DFT results

| compound | space group | functional | E_f [eV/atom] |
|---|---|---|---|
| CoNiSn4 | R-3m | DFT (r2SCAN) | -0.06 |